rhodium metal (space group Fm-3m), freestanding 0.66-nm-thick (111)-oriented thin film, thickness: 3 atomic layers, adsorbate: H (ordered, top side only), coverage: 8 atoms/nm² / RPBE on rescaled r2SCAN geometries (remark: not checked against measurements) / E_ads per H atom (vs. ½ H2, negative = exothermic, ZPE excluded): -0.29 eV
iridium (space group Fm-3m), freestanding 1.16-nm-thick (100)-oriented thin film, thickness: 6 atomic layers, adsorbate: H (ordered, top side only), coverage: 6.7 atoms/nm² / r²SCAN (remark: not checked against measurements) / E_ads per H atom (vs. ½ H2, negative = exothermic, ZPE excluded): -0.75 eV
molybdenum disilicide (space group I4/mmm), freestanding 0.68-nm-thick (110)-oriented thin film, thickness: 3 atomic layers, adsorbate: H (ordered, top side only), coverage: 5.6 atoms/nm² / r²SCAN (remark: not checked against measurements) / E_ads per H atom (vs. ½ H2, negative = exothermic, ZPE excluded): -0.11 eV
molybdenum phosphide (space group P-6m2), freestanding 0.8-nm-thick (0001)-oriented thin film, ordered array of 5.5 hydrogen adatoms per nm² on the upper face of 5 atomic layers ending in molybdenum on both sides / r²SCAN (remark: not checked against measurements; magnetic here, unlike the bulk, perhaps spuriously) / E_ads per H atom (vs. ½ H2, negative = exothermic, ZPE excluded): -0.93 eV
IrAl (space group Pm-3m), freestanding 0.64-nm-thick (110)-oriented thin film, thickness: 3 atomic layers, adsorbate: H (ordered, top side only), coverage: 7.9 atoms/nm² / r²SCAN (remark: not checked against measurements) / E_ads per H atom (vs. ½ H2, negative = exothermic, ZPE excluded): -0.67 eV
cobalt monosilicide (space group P213), freestanding 1.1-nm-thick (100)-oriented thin film, thickness 20 atomic layers, each face terminated by Co and Si and cut 0.87 Å above the subsurface Co/Si layer, ordered H adatoms on the top face only, areal density 5.2 nm⁻² / r²SCAN (remark: not checked against measurements; magnetic here, unlike the bulk, perhaps spuriously) / E_ads per H atom (vs. ½ H2, negative = exothermic, ZPE excluded): -0.34 eV
nickel monoaluminide (space group Pm-3m), freestanding 0.74-nm-thick (111)-oriented thin film, ordered array of 7.1 hydrogen adatoms per nm² on the upper face of 9 atomic layers ending in aluminum on both sides / PBEsol on rescaled r2SCAN geometries (remark: not checked against measurements) / E_ads per H atom (vs. ½ H2, negative = exothermic, ZPE excluded): -0.48 eV
CuAl2 (space group I4/mcm), free-standing 1.84 nm thick (110) film, 17 atomic layers, both faces Al-terminated and cut 1.35 Å above the next Al layer, with 4.9 H atoms/nm² adsorbed in an ordered layer on the top face / RPBE on rescaled r2SCAN geometries (remark: not checked against measurements) / E_ads per H atom (vs. ½ H2, negative = exothermic, ZPE excluded): -0.21 eV
cobalt disilicide (space group Fm-3m), freestanding 0.61-nm-thick (111)-oriented thin film, 6 atomic layers thick, terminated on each side by Si 0.77 Å above the next Co plane before relaxation, ordered top-side H adsorption at 8.2×10¹⁴ atoms/cm² / RPBE on rescaled r2SCAN geometries (remark: not checked against measurements) / E_ads per H atom (vs. ½ H2, negative = exothermic, ZPE excluded): -0.18 eV
copper (space group Fm-3m), freestanding 1.24-nm-thick (111)-oriented thin film, thickness: 6 atomic layers, adsorbate: H (ordered, top side only), coverage: 9 atoms/nm² / r²SCAN (remark: not checked against measurements) / E_ads per H atom (vs. ½ H2, negative = exothermic, ZPE excluded): -0.27 eV
Al3Sc (space group Pm-3m), free-standing 1.89 nm thick (111) film, 8 atomic layers, with 3.5 H atoms/nm² adsorbed in an ordered layer on the top face / RPBE on rescaled r2SCAN geometries (remark: not checked against measurements) / E_ads per H atom (vs. ½ H2, negative = exothermic, ZPE excluded): -0.26 eV
W (space group Im-3m), free-standing 0.67 nm thick (110) film, 3 atomic layers, with 7 H atoms/nm² adsorbed in an ordered layer on the top face / PBEsol on rescaled r2SCAN geometries (remark: not checked against measurements) / E_ads per H atom (vs. ½ H2, negative = exothermic, ZPE excluded): -0.95 eV